First-principles data

According to rSCAN, Cr₃Pd (space group Pm-3n) has a calculated band gap of 0.00 eV.